Q: What does rSCAN give for C11b niobium disilicide?
A: The density of states N(E) averaged over approximately E_F ± 0.2 eV is 0.289 states/eV per atom and the Fermi velocity averaged over the Fermi surface is 7.207 10⁵ m/s.

Q: What does DFT (LDA) give for rhombohedral NbTiO4 (space group R-3m, no. 166)?
A: The density of states N(E) averaged over approximately E_F ± 0.2 eV is 0.706 states/eV per atom, the spin polarization around the Fermi energy is 66.70 % and the largest local magnetic moment (spin contribution) is 0.459 Bohr magnetons.

Q: What does DFT (PBE) give for monoclinic Ni2PtRuGe4 (space group Pm, no. 6) (biaxially strained by +2.4% in the (001) plane)?
A: The density of states N(E) averaged over approximately E_F ± 0.2 eV is 0.327 states/eV per atom.

Q: What does DFT (PBEsol) give for ReSSe (space group P-6m2)?
A: The density of states N(E) averaged over approximately E_F ± 0.2 eV is 0.862 states/eV per atom.

Q: What does DFT (PBEsol) give for monoclinic HfW2Si6 (space group C2/m, no. 12)?
A: The density of states N(E) averaged over approximately E_F ± 0.2 eV is 0.214 states/eV per atom.

Q: What does DFT (PBEsol) give for tetragonal NiAuCaP2 (space group I-4m2, no. 119)?
A: The density of states N(E) averaged over approximately E_F ± 0.2 eV is 0.277 states/eV per atom.

Q: What does DFT (LDA) give for hexagonal MoZrS4 (space group P-6m2, no. 187) (remark: doubtful)?
A: The density of states N(E) averaged over approximately E_F ± 0.2 eV is 0.185 states/eV per atom.

Task: estimate the DFT (PBEsol) result for hexagonal AuAgCo2 (space group P-6m2, no. 187) (ε_[1-100] = +1.5%, uniaxial).
Answer: density of states N(E) averaged over approximately E_F ± 0.2 eV 1.224 states/eV per atom, spin polarization around the Fermi energy -74.86 %, largest local magnetic moment (spin contribution) 1.862 Bohr magnetons, elastic strain energy 1.450 meV atom⁻¹ and uniaxial stress σ (positive in tension) 2.232 GPa

Task: estimate the DFT (LDA) result for MgEr (space group Pm-3m).
Answer: density of states N(E) averaged over approximately E_F ± 0.2 eV 6.018 states/eV per atom, Fermi velocity averaged over the Fermi surface 0.580 10⁵ m/s, spin polarization around the Fermi energy -85.67 % and largest local magnetic moment (spin contribution) 2.340 Bohr magnetons

Q: What does RPBE give for rhombohedral ZnPbSe2 (space group R-3m, no. 166) (remark: doubtful)?
A: The density of states N(E) averaged over approximately E_F ± 0.2 eV is 0.029 states/eV per atom.

Task: estimate the DFT (PBEsol) result for hexagonal Al3Ir (space group P-6m2, no. 187).
Answer: density of states N(E) averaged over approximately E_F ± 0.2 eV 0.420 states/eV per atom, modulus of rigidity (Hill average) 35.09 GPa, VRH-averaged elastic modulus E 96.02 GPa, relative energy vs. the Pmm2 polymorph 154.6 meV atom⁻¹, Poisson's ratio (Hill) 0.368 and polycrystalline P-wave velocity 4.747 km/s

Task: estimate the DFT (PBEsol) result for In (space group Im-3m).
Answer: density of states N(E) averaged over approximately E_F ± 0.2 eV 0.464 states/eV per atom and Fermi velocity averaged over the Fermi surface 15.00 10⁵ m/s

Q: What does DFT (r2SCAN) give for tetragonal dizirconium silicide (space group I4/mcm, no. 140)?
A: The density of states N(E) averaged over approximately E_F ± 0.2 eV is 0.463 states/eV per atom.

Task: estimate the vdW-DF-cx result for TaSiC2 (space group P63mc).
Answer: density of states N(E) averaged over approximately E_F ± 0.2 eV 0.347 states/eV per atom

Q: What does PW91 give for rhombohedral Cr3VSi4 (space group R3, no. 146) (biaxially strained by +2.4% in the (0001) plane)?
A: The density of states N(E) averaged over approximately E_F ± 0.2 eV is 0.984 states/eV per atom, the elastic strain energy is 15.16 meV atom⁻¹ and the mean in-plane normal stress in the tension-positive convention is 8.003 GPa.

Q: What does DFT (LDA) give for orthorhombic WNbO4 (space group Cmmm, no. 65) (biaxially strained by -1.6% in the (100) plane)?
A: The density of states N(E) averaged over approximately E_F ± 0.2 eV is 0.450 states/eV per atom, the elastic strain energy is 13.70 meV atom⁻¹ and the mean in-plane normal stress in the tension-positive convention is -12.31 GPa.

Task: estimate the DFT (PBE) result for tetragonal NiCo5Fe2 (space group P4/mmm, no. 123).
Answer: density of states N(E) averaged over approximately E_F ± 0.2 eV 1.089 states/eV per atom, spin polarization around the Fermi energy -61.19 % and largest local magnetic moment (spin contribution) 2.370 Bohr magnetons

Task: estimate the WC result for rhombohedral NbScCS (space group R3m, no. 160).
Answer: density of states N(E) averaged over approximately E_F ± 0.2 eV 0.306 states/eV per atom and Fermi velocity averaged over the Fermi surface 3.096 10⁵ m/s

Q: What does DFT (PBEsol) give for TiMoPt2Ni2 (space group C2/m) (-1% biaxial strain in the (001) plane)?
A: The density of states N(E) averaged over approximately E_F ± 0.2 eV is 0.793 states/eV per atom.

Q: What does SCAN give for orthorhombic CuSbF4 (space group Cmmm, no. 65) (remark: doubtful)?
A: The density of states N(E) averaged over approximately E_F ± 0.2 eV is 0.415 states/eV per atom.

Task: estimate the DFT (PBEsol) result for cubic Ni4YTb (space group F-43m, no. 216) (+2% biaxial (001) strain at constant perpendicular cell length).
Answer: density of states N(E) averaged over approximately E_F ± 0.2 eV 1.782 states/eV per atom, spin polarization around the Fermi energy -71.26 %, largest local magnetic moment (spin contribution) 5.776 Bohr magnetons, elastic strain energy 10.04 meV atom⁻¹ and mean in-plane normal stress in the tension-positive convention 5.203 GPa

Task: estimate the DFT (PBEsol) result for tetragonal CoCdO2 (space group P-4m2, no. 115) (remark: not the ground state).
Answer: density of states N(E) averaged over approximately E_F ± 0.2 eV 0.500 states/eV per atom, Fermi velocity averaged over the Fermi surface 1.651 10⁵ m/s, spin polarization around the Fermi energy -90.58 % and largest local magnetic moment (spin contribution) 2.526 Bohr magnetons

Task: estimate the WC result for Cu (space group Fm-3m) (+1.5% biaxial strain in the (110) plane).
Answer: density of states N(E) averaged over approximately E_F ± 0.2 eV 0.309 states/eV per atom and Fermi velocity averaged over the Fermi surface 10.81 10⁵ m/s

Task: estimate the DFT (PBEsol) result for orthorhombic Al4NiRhRuCu (space group Pmm2, no. 25) (shear strain of +2.25% between the [100] and [010] directions).
Answer: density of states N(E) averaged over approximately E_F ± 0.2 eV 0.457 states/eV per atom, elastic strain energy 2.543 meV atom⁻¹ and shearing stress (τ) 2.824 GPa